DFT results

1. SrLaPt$_2$Ge$_6$ (space group Amm2): DFT-PBEsol lowest Γ-point phonon frequency excluding acoustic modes (imaginary reported as negative) 71.88 cm⁻¹
2. VNi$_6$Bi (space group P4/mmm), -3% biaxial strain parallel to (001), zero out-of-plane strain: DFT-r2SCAN lowest Γ-point phonon frequency excluding acoustic modes (imaginary reported as negative) 61.00 cm⁻¹
3. LuSi$_2$NbO$_8$ (space group I$\bar{4}$): PET-OMat-S+D3(BJ) (machine-learned potential) lowest Γ-point phonon frequency excluding acoustic modes (imaginary reported as negative) 154.0 cm⁻¹, orientation-averaged phonon thermal conductivity at room temperature 9.709 W m⁻¹ K⁻¹, 300 K lattice thermal conductivity (LTC) transverse to the c axis 11.73 W m⁻¹ K⁻¹, κ$_L$ along the c axis at room temperature 5.673 W m⁻¹ K⁻¹, directionally averaged lattice thermal conductivity at room temperature without isotope scattering 9.721 W m⁻¹ K⁻¹
4. MnAg$_2$AuS$_4$ (space group I$\bar{4}$2m), +1% biaxial strain parallel to (001), zero out-of-plane strain: DFT-HSE06 lowest Γ-point phonon frequency excluding acoustic modes (imaginary reported as negative) -36.02 cm⁻¹
5. Ba$_2$CuSi (space group R3m): PET-OMAD-S (machine-learned potential) lowest Γ-point phonon frequency excluding acoustic modes (imaginary reported as negative) 55.08 cm⁻¹
6. GaAl$_2$P$_2$Sb (space group I$\bar{4}$m2), under biaxial strain of +3% in the (001) plane: DFT-PBEsol lowest Γ-point phonon frequency excluding acoustic modes (imaginary reported as negative) 73.75 cm⁻¹, orientation-averaged phonon thermal conductivity at room temperature 22.72 W m⁻¹ K⁻¹, 300 K lattice thermal conductivity (LTC) transverse to the c axis 27.07 W m⁻¹ K⁻¹, directionally averaged lattice thermal conductivity at room temperature without isotope scattering 23.30 W m⁻¹ K⁻¹
7. Na$_2$PtI$_6$ (space group R$\bar{3}$), +3% uniaxial deformation along [11$\bar{2}$0]: HSE06+D3(BJ) lowest Γ-point phonon frequency excluding acoustic modes (imaginary reported as negative) 38.76 cm⁻¹
8. FeCoB$_2$ (space group Imm2): DFT-PBEsol lowest Γ-point phonon frequency excluding acoustic modes (imaginary reported as negative) 238.8 cm⁻¹
9. Cd$_6$Te$_5$Se (space group Cm), under biaxial strain of +2.25% in the (010) plane: DFT-r2SCAN lowest Γ-point phonon frequency excluding acoustic modes (imaginary reported as negative) 27.71 cm⁻¹
10. lanthanum yttriate (LaYO$_3$) (space group P$\bar{3}$m1): DFT-PBEsol lowest Γ-point phonon frequency excluding acoustic modes (imaginary reported as negative) 72.22 cm⁻¹, orientation-averaged phonon thermal conductivity at room temperature 3.141 W m⁻¹ K⁻¹, 300 K lattice thermal conductivity (LTC) transverse to the c axis 3.147 W m⁻¹ K⁻¹, κ$_L$ along the c axis at room temperature 3.130 W m⁻¹ K⁻¹, directionally averaged lattice thermal conductivity at room temperature without isotope scattering 3.142 W m⁻¹ K⁻¹
11. GdPdZn$_2$Al (space group Imm2): HSEsol lowest Γ-point phonon frequency excluding acoustic modes (imaginary reported as negative) 86.75 cm⁻¹
12. RaMgPH (space group P3m1), +1% biaxial strain in the (0001) plane, other dimensions held: DFT-r2SCAN lowest Γ-point phonon frequency excluding acoustic modes (imaginary reported as negative) 115.8 cm⁻¹, average electronic part of the relative permittivity 6.682, directionally averaged long-wavelength refractive index 2.585
13. ScCoIr2B2 (space group Cccm), -2% biaxial strain in the (010) plane: DFT-r2SCAN lowest Γ-point phonon frequency excluding acoustic modes (imaginary reported as negative) -35.98 cm⁻¹
14. Sr$_2$BiO$_2$ (space group I4/mmm): DFT-r2SCAN lowest Γ-point phonon frequency excluding acoustic modes (imaginary reported as negative) 23.82 cm⁻¹
15. MgCuPd2 (space group P4/mmm): PET-OMat-S (machine-learned potential) lowest Γ-point phonon frequency excluding acoustic modes (imaginary reported as negative) 84.02 cm⁻¹
16. Ta3NbTi2C6 (space group P3m1): DFT-PBEsol lowest Γ-point phonon frequency excluding acoustic modes (imaginary reported as negative) 80.80 cm⁻¹, phonon contribution to the basal-plane electrical resistivity at room temperature 18.30 μΩ-cm, phonon-limited resistivity along the c axis at room temperature 19.17 μΩ-cm, electron-phonon coupling constant λ 0.568, electron MFP at room temperature 5.508 nm
17. Cs$_2$Ag$_2$TiSe$_4$ (space group C222): DFT-PBEsol lowest Γ-point phonon frequency excluding acoustic modes (imaginary reported as negative) 28.88 cm⁻¹, average electronic part of the relative permittivity 5.750, directionally averaged long-wavelength refractive index 2.398
18. LiCrSe$_2$ (space group R3m): DFT-r2SCAN lowest Γ-point phonon frequency excluding acoustic modes (imaginary reported as negative) 126.8 cm⁻¹
19. PdAgO2 (space group Pmmm), +2% biaxial strain in the (001) plane: DFT-PBEsol lowest Γ-point phonon frequency excluding acoustic modes (imaginary reported as negative) 117.7 cm⁻¹
20. BiTeF (space group P3m1), +1.6% uniaxial deformation along [11$\bar{2}$0]: HSE06+D3 lowest Γ-point phonon frequency excluding acoustic modes (imaginary reported as negative) 68.94 cm⁻¹
21. MgHg$_5$Se$_4$Te$_2$ (space group P3m1): DFT-r2SCAN lowest Γ-point phonon frequency excluding acoustic modes (imaginary reported as negative) 14.46 cm⁻¹
22. Sc$_3$In$_2$N$_5$ (space group R$\bar{3}$m): PET-OMAD-S (machine-learned potential) lowest Γ-point phonon frequency excluding acoustic modes (imaginary reported as negative) 85.59 cm⁻¹, orientation-averaged phonon thermal conductivity at room temperature 9.122 W m⁻¹ K⁻¹, 300 K lattice thermal conductivity (LTC) transverse to the c axis 10.50 W m⁻¹ K⁻¹, κ$_L$ along the c axis at room temperature 6.367 W m⁻¹ K⁻¹, directionally averaged lattice thermal conductivity at room temperature without isotope scattering 9.130 W m⁻¹ K⁻¹
23. Al$_2$TaC$_3$ (space group P$\bar{3}$m1): DFT-PBEsol lowest Γ-point phonon frequency excluding acoustic modes (imaginary reported as negative) 71.22 cm⁻¹
24. BaCaAlAu$_2$ (space group I$\bar{4}$m2): DFT-PBEsol lowest Γ-point phonon frequency excluding acoustic modes (imaginary reported as negative) 32.13 cm⁻¹